Calculated properties

According to transition-state theory on rev-vdW-DF2//r2SCAN+rVV10, the reaction [C4H10O3P]* + Ru(tmm)(CO)3 → [C4H10O3P]Ru(tmm)(CO)2* + CO (Ru(tmm)(CO)3 = tricarbonyl(trimethylenemethane)ruthenium) at a full inhibitor layer of butylphosphonic acid (bound by BuPO3H2 + OH* → PC4H10O3* + H2O; 1.4 per nm²), less one molecule per cell, on W native oxide, modeled as a-WO3 with 4.1 OH/nm² (in-plane cell area 1.46 nm², pressure of the gas 10 Pa) (remark: not checked against measurements; an unconfirmed saddle; one patch of a glass that a learned potential made; with estimated vibrations) has a log10 of the net rate per site in s⁻¹, ignoring competing reactions (150 °C) of -19.6, a log10 of the net rate per site in s⁻¹, ignoring competing reactions (250 °C) of -16.0 and a log10 of the net rate per site in s⁻¹, ignoring competing reactions (350 °C) of -13.5. According to CCSD(T) with measured sublimation enthalpies, the reaction RhCl(PF3)2(g) + O2(g) → Rh(s) + 2 POF3(g) + 1/2 Cl2(g) has a reaction enthalpy at 298 K of -5.59 eV. At the hybrid DFT (HSE06) level, a N-for-O substitution in ZnGaInO4 (P2/m, no. 10) (cation-ordered structure, O site coordinated by 2 Ga + 2 Zn, average distance 1.99 Å, total magnetic moment 2 μB for q = +1 and 1 μB for q = 0, metastable configuration for q = 0) (remark: one charge is never the lowest (negative U); from an extrapolated curve; such barriers missed their lab check, and real ones can be far lower) shows a classical capture barrier from the configuration-coordinate curves (hole capture at charge 0) of 0.00 eV. According to r2SCAN + Boltzmann transport, Cu2As (P4/nmm, no. 129) (remark: this method missed its lab check) has a phonon-limited resistivity at 673 K (along a) of 28.8 μΩ cm, a phonon-limited resistivity at 673 K (along c) of 39.2 μΩ cm and a phonon-limited resistivity at 673 K (averaged over directions) of 31.6 μΩ cm. At the HSE06 ΔSCF on r2SCAN+rVV10 geometries level, a surface O atom (bonded to N of the adsorbate; 2.2 Å above the adsorbate-free surface's top heavy atom) beside reacted NF3 (split into NO (with O from the slab, with no bond to the surface) and 3 × F (on Hf)) on clean m-HfO2(-111) (adsorbed at an areal density of 0.76/nm²) (remark: its lab check passed, but had no case like this; other products may be lower; less sure, as electrons probably drifted into a level that the hole pulls down) shows a core-level O 1s binding energy (from the vacuum level of the adsorbate-free surface, calibrated to one measured line) of 542.08 eV and a core-level O 1s binding-energy shift (relative to the substrate's own line) of 6.59 eV. According to r2SCAN on HSE06 geometries, a vanadium-for-Si substitution in low quartz (SiO2) (charge 0, spin 1/2, about C2 symmetry, nucleus: O with 1 Si at 1.62 Å and 1 V at 1.76 Å, 1.76 Å from the atom with the most spin, mean of 2 alike) (remark: in a test radical the isotropic part was over 25% off the all-electron value) has an isotropic ¹⁷O hyperfine coupling a of 0.76 MHz and an axial ¹⁷O hyperfine coupling b (A∥ = a + 2b) of -5.79 MHz. At the r2SCAN+rVV10 level, the reaction Si-Si + HF → Si-F + H-Si of one molecule with one Si-Si bond in amorphous hydrogenated silicon with 10 at.% hydrogen content (simulated as H12Si108) (at one 2.37 Å bond picked as typical, with the attacked Si bonded to 4 Si, and the leaving Si to 4 Si at angles of 90°, 96° and 116° to the bond, with the molecule beside it, before it reacts) (remark: a learned potential made the glass) shows a distance from the attacked Si to the leaving Si of 2.45 Å, a distance from the attacked Si to the molecule's F of 2.93 Å, a distance from the molecule's F to the transferred H of 0.99 Å and a distance from the leaving Si to the transferred H of 2.24 Å. At the PBE0-D3(BJ) level, the gas-phase reaction Ti(NMe2)4 + H2O → Ti(NMe2)3(OH) + HNMe2 (remark: not checked against measurements) shows a reaction enthalpy at 298 K of -47.5 kJ/mol and a reaction entropy at 298 K and 1 bar of 38 J/(mol K). At the transition-state theory on r2SCAN+rVV10 (no better than guessing on published processes) level, the initial uptake of MoCl5 after the inhibitor butylphosphonic acid (100 Pa; a layer with a one-molecule gap in each cell wherever it stays) on TiN(111), with a full layer of O in the places of the next N, and H on one O in three versus amorphous SiO2 with 4.1 OH per nm² (precursor at 10 Pa) (remark: this method missed its lab check on sticking probabilities; first steps on ideal surfaces, not a film's selectivity; one patch of a glass that a learned potential made; the slab has a lower form; this approach missed its lab check on selectivity; uptake on oxidised TiN is rough) shows a log10 of the uptake rate on oxidised TiN over that on SiO2 (250 °C) of 0.9, a log10 of the uptake rate on oxidised TiN over that on SiO2 (400 °C) of 1.0 and a log10 of the uptake rate on oxidised TiN over that on SiO2 (550 °C) of 1.0. According to DFT (PBEsol), the AlNi (201) surface (Pm-3m, no. 221) (miscut from aluminum-terminated (100), not reconstructed, second most favorable edge in PBEsol at the middle of the chemical potential range, most undercoordinated atom Al with 6 neighbors, 0.5 Al atoms per period above the bulk-plus-terrace count) (remark: not checked against measurements) has a surface energy (chemical potentials midway between the pure elements' limits) of 2.56 J/m². At the rev-vdW-DF2 level, an adlayer of atomic H on Co/Si-terminated CoSi(100) (1.17 nm² cell) (remark: the surface itself rearranges) shows a work function (23.9 per nm²) of 4.37 eV and a mean Bader charge per adsorbate (23.9 per nm²) of -0.37 e. According to DFT (r2SCAN), an O atom (bonded to 3 In and 1 Zn; 3.24 Å from the defect) at interstitial H (charge -1; as a hydroxyl; nearest metals In at 2.6 Å, Zn at 2.7 Å, In at 2.7 Å, In at 2.7 Å and Zn at 2.8 Å) in amorphous In-Zn-O with In:Zn = 2:1 (remark: not checked against measurements; a learned potential made the glass; it may ionize in a larger cell; metals trap two of the electrons, and in HSE06 such forms are almost never as stable as charge +1; without the cell's charged background, about 0.2 eV higher per unit of positive charge; with the core hole its sign may differ) has an initial-state O 1s binding-energy shift (relative to its element's mean in the defect-free film) of -0.19 eV and an initial-state O 1s binding-energy shift (relative to the same atom without the defect) of -0.26 eV. According to r2SCAN+rVV10, the reaction O-[C3H9Si]* + HfCl4 → O-HfCl3* + [C3H9Si]Cl at a full inhibitor layer of (dimethylamino)trimethylsilane (bound by SiMe3(NMe2) + H* → SiC3H9* + C2H7N; 2.7 per nm²), less one molecule per cell, on amorphous Al2O3 film surface with an areal OH density of 7.2/nm² (1.11 nm² of surface per supercell) (remark: one patch of a glass that a learned potential made; the slab has a lower form) has a reacting Si-Cl distance at the transition state of 2.33 Å, a reacting Hf-O distance at the transition state of 2.13 Å, a reacting Si-O distance at the transition state of 2.11 Å and a reacting Hf-Cl distance at the transition state of 2.49 Å. According to transition-state theory on optB88-vdW//r2SCAN+rVV10, the reaction Ru(EtCp)2 → C14H17Ru* + H* (by C-H scission; Ru(EtCp)2 = bis(ethylcyclopentadienyl)ruthenium) at a full inhibitor layer of butanethiol (bound by BuSH → C4H9S* + ½ H2; 5.9 per nm²), less one molecule per cell, on clean Mo(110) (in-plane cell area 1.54 nm², pressure of the gas 10 Pa) (remark: not checked against measurements; an unconfirmed saddle; assumes that the H is carried off; the inhibitors move aside, over an unknown barrier; with estimated vibrations) has a log10 of the net rate per site in s⁻¹, ignoring competing reactions (150 °C) of -9.5, a log10 of the net rate per site in s⁻¹, ignoring competing reactions (250 °C) of -8.0 and a log10 of the net rate per site in s⁻¹, ignoring competing reactions (350 °C) of -6.9. According to PBEsol + a Boltzmann size-effect model, fluorite-type CoSi2 (Fm-3m) (averaged over orientations, single crystal with fully diffuse surfaces) (remark: not checked against measurements; its bulk resistivity comes from a calculation that missed its lab check) has a thin-film resistivity at 295 K (5 nm thick) of 17.7 μΩ cm, a thin-film resistivity at 295 K (10 nm thick) of 13.4 μΩ cm, a thin-film resistivity at 295 K (20 nm thick) of 11.1 μΩ cm and a thin-film resistivity at 295 K (50 nm thick) of 9.71 μΩ cm. According to PBE0-D3(BJ)/SMD//B3LYP-D4, the aqueous cleavage of the Si-H bond of Si(OSiH3)3-H (a cluster model of silicon's native oxide) by HF with H3O⁺ (3 further explicit waters, etchant at 1 mol/L, its parts already together, associative path) (remark: this method missed its lab check; the change with temperature is unreliable) has a log10 of the Eyring rate per bond in s⁻¹ (80 °C, 1 mol/L of preassociated etchant) of -3.2. At the r2SCAN + Boltzmann transport with a constant mean free path level, Rh3LaB2 (P6/mmm, no. 191) (r2SCAN-relaxed structure) (remark: this method missed its lab check; so anisotropic that a polycrystal's value can lie far from the mean) shows an ordinary weak-field Hall coefficient at 295 K (negative if electron-like) (field along a) of 2.27 ×10⁻¹⁰ m³/C, an ordinary weak-field Hall coefficient at 295 K (negative if electron-like) (field along c) of 6.58 ×10⁻¹⁰ m³/C and an ordinary weak-field Hall coefficient at 295 K (negative if electron-like) (averaged over directions) of 3.71 ×10⁻¹⁰ m³/C. According to r2SCAN+rVV10, the Ruddlesden-Popper phase Sr2TiO4 with 1 La-for-Sr and 1 Sc-for-Ti substitutions per 4 formula units (minimum-energy configuration among those examined, symmetry P1, at zero applied stress) (remark: not checked against measurements) has a mean bond length of Sr of 2.664 Å, a shortest bond of Sr of 2.388 Å, an effective coordination number of Sr of 8.4, a largest displacement of Sr from its ideal site of 0.07 Å, a mean bond length of La of 2.544 Å and a shortest bond of La of 2.407 Å. According to optB88-vdW//rev-vdW-DF2, SiCl3CH3/NiSi2(111) (Si-terminated) (remark: the same calculation in rev-vdW-DF2 missed its lab check on binding energies) has a harmonic free energy of adsorption at 10 Pa (200 °C) of 0.68 eV, a harmonic free energy of adsorption at 10 Pa (300 °C) of 0.92 eV and a harmonic free energy of adsorption at 10 Pa (400 °C) of 1.16 eV. According to rev-vdW-DF2, an ordered monolayer of the phosphonic acid C12H27O3P (R-PO(OH)2 → RPO3H* + ½ H2, R = dodecyl) on clean Ir(111) (coverage 5.24 molecules nm⁻², 1 per surface cell) has a number of gauche bonds in the tails of 0 per cell, a mean number of bonds to the surface of 2 per molecule and a mean bond length from the molecule's O to the surface's Ir of 2.16 Å. According to rev-vdW-DF2, Mo adatom on free-standing monolayer 2H-MoTe2 (remark: the same atoms are lower as another defect; not checked against measurements) has a binding energy of the free neutral atom to the sheet (positive if bound) of 1.20 eV. According to r2SCAN+rVV10, the reaction Al (adatom) + Si (top layer) → Al (top layer) + Si (adatom) (an adatom's exchange into the top layer) on clean Si0.5Ge0.5(001)-(2×1) with a_in-plane = a_Si (ε = −2.0%) (slab model with a 2.36 nm² lateral cell) (remark: not checked against measurements; one random arrangement of the alloy) has a reaction energy of 0.57 eV and a reaction energy (to the product, at the best site found) of 0.31 eV. At the r2SCAN + Boltzmann transport with a constant mean free path level, Ag5RbSe3 (P4/nbm, no. 125) (r2SCAN-relaxed structure) (remark: this method missed its lab check; its Fermi surface is small, so slight doping could change this greatly; a component's sign depends on the scattering that is assumed; the bands' parts of the mean Hall coefficient nearly cancel, so unequal scattering could change even its sign; so anisotropic that a polycrystal's value can lie far from the mean) shows an ordinary weak-field Hall coefficient at 295 K (negative if electron-like) (field along a) of -174 ×10⁻¹⁰ m³/C, an ordinary weak-field Hall coefficient at 295 K (negative if electron-like) (field along c) of 30.0 ×10⁻¹⁰ m³/C and an ordinary weak-field Hall coefficient at 295 K (negative if electron-like) (averaged over directions) of -106 ×10⁻¹⁰ m³/C. At the r2SCAN+rVV10 level, monoclinic (P21/c) Hf0.5Zr0.5O2 with Al on 6.25% of the cation sites and compensating vacancies on 1.56% of the O sites (clamped to the polar phase's (001) plane at +2% biaxial strain, in its own lowest orientation, one quasi-random Hf15Zr15Al2O63 cell) (remark: not checked against measurements) shows a shortest edge of the pseudocubic cell of 5.119 Å, a middle edge of the pseudocubic cell of 5.120 Å and a longest edge of the pseudocubic cell of 5.345 Å. At the r2SCAN-D4//rev-vdW-DF2 level, solid Bi(OtBu)3 (P63 molecular crystal, primitive cell of 6 formula units) (remark: the same calculation in rev-vdW-DF2 missed its lab check on differences between like compounds) shows a static sublimation energy (no vibrations) of 112.6 kJ/mol, a sublimation enthalpy at 298 K of 107.7 kJ/mol and a D4 dispersion part of the static sublimation energy of 66.7 kJ/mol. According to r2SCAN+rVV10, a free-standing (201) film of 3 cation layers cut from antipolar orthorhombic (Pbca) Hf0.5Zr0.5O2 (indexed on a 10.0 × 5.2 × 5.1 Å cell, Hf and Zr in alternate planes, bare) (remark: not checked against measurements; the film left that phase as it relaxed, and what it became depends on the search) has a mean cation Bader charge in cation layer 1 (counted from the face with the higher vacuum level) of 2.59 e, a mean cation Bader charge in cation layer 2 (counted from the face with the higher vacuum level) of 2.64 e and a mean cation Bader charge in cation layer 3 (counted from the face with the higher vacuum level) of 2.59 e. According to ωB97M-V//ωB97X-D3(BJ), the gas-phase dissociation ZrCl3(NEt2)⁻ → ZrCl3 + NEt2⁻ (remark: not checked against measurements) has a dissociation energy at 0 K of 4.29 eV. At the one-shot HSE06 on r2SCAN+rVV10 orbitals and geometries level, a free-standing (101) slab of tetragonal (P42/nmc) ZrO2 with 6 cation layers (indexed on a 3.6 × 3.6 × 5.2 Å cell, bare, doped with 1 La for Zr and 1 interstitial H per 45 Å² cell, dopants in the second cation layer) (remark: not checked against measurements) shows a solution energy (taking up hexagonal La2O3 and H2O and giving off monoclinic ZrO2) of -0.126 eV per La. According to transition-state theory on r2SCAN+rVV10, HfCl4 adsorbed on a full inhibitor layer of C6H6 (bound by C6H6 → C6H6*; 2.5 per nm²) on bare Ru(0001) (1.57 nm² cell, gas at 10 Pa) (remark: not checked against measurements; with estimated vibrations) has a log10 of the equilibrium fractional coverage by the intact molecule, ignoring reactions (250 °C) of -7.9. According to r2SCAN-D4/SMD//B3LYP-D4 with no outer waters, the aqueous conversion of [Hf(C3H6NO2)(OH)3(H2O)] (distorted octahedral, singlet, ligand bound by 1 amine N and 1 carboxyl O) to [Hf(C3H7NO2)(OH)4] (trigonal bipyramidal, singlet, ligand bound by 1 carboxyl O, protonated at amine N) (balanced by liquid water; ligand, in any protonation state: β-alaninate) (remark: not checked against measurements) has a standard Gibbs energy change at 25 °C of 14.1 kJ/mol. At the PBE0-D3(BJ) level, the gas-phase reaction BH2(iBu) → BH + isobutane shows a magnitude of the transition state's imaginary frequency of 895 cm-1, a B-H distance in the transition state (breaking bond) of 1.283 Å, a B-C distance in the transition state (breaking bond) of 2.053 Å and a C-H distance in the transition state (forming bond) of 1.330 Å. According to harmonic transition-state theory on optB88-vdW//rev-vdW-DF2, CH3CCHCCH2* → CH3CCHCCH* + H* on Al/Co-terminated CoAl(110) (remark: the same calculation in rev-vdW-DF2 missed its lab check on barriers) has a log10 of the forward rate constant in s⁻¹ (200 °C) of 11.3, a log10 of the forward rate constant in s⁻¹ (300 °C) of 11.7, a log10 of the forward rate constant in s⁻¹ (400 °C) of 11.9 and a log10 of the backward rate constant in s⁻¹ (300 °C, per site at unit coverages) of 5.0.